## amorphous WO3 with 4.1 OH per nm² (a model of tungsten's native oxide) versus methylated amorphous SiO2 (a model of SiOCH), with 2.8 Si-CH3 and 1.4 OH per nm², initial uptake of bis(ethylcyclopentadienyl)ruthenium after the inhibitor trimethoxy(propyl)silane (100 Pa; a full layer wherever it stays), precursor at 10 Pa
transition-state theory on optB88-vdW//r2SCAN+rVV10 (no better than guessing on published processes) results
remark: r2SCAN+rVV10 missed its lab check on sticking probabilities; first steps on ideal surfaces, not a film's selectivity; one patch of a glass that a learned potential made; the slab may have a lower form; this approach missed its lab check on selectivity; uptake on SiOCH may be too high; uptake on oxidised W is rough
lg of the uptake rate on surface-oxidised W relative to that on SiOCH, at 250 °C: -10.4
lg of the uptake rate on surface-oxidised W relative to that on SiOCH, at 350 °C: -9.6